## KAg2PO3S (Cm)
r2SCAN results
formation energy: -1.41 eV per atom

## orthorhombic GaSc4YN6 (Pmmm, no. 47)
LDA results
formation energy: -1.95 eV per atom

## rhombohedral GaLiH (R-3m, no. 166)
MACE-MPA-0 (machine-learned potential) results
formation energy: -0.24 eV per atom

## tetragonal ZnCd2MgTe4 (I-4, no. 82)
LDA results
formation energy: -0.48 eV per atom

## cubic NiRhSrBaO6 (F-43m, no. 216)
RPA@r²SCAN results
remark: doubtful: it includes the strain energy of another functional's geometry
formation energy: -1.72 eV per atom

## orthorhombic Al4InAs3P2 (Imm2, no. 44)
HSE06 results
remark: doubtful: it includes the strain energy of another functional's geometry
formation energy: -0.60 eV per atom

## rhombohedral ScBaSe2 (R-3m, no. 166)
r2SCAN results
formation energy: -2.03 eV per atom

## Cs2AuCl (R3m)
PBEsol results
formation energy: -1.05 eV per atom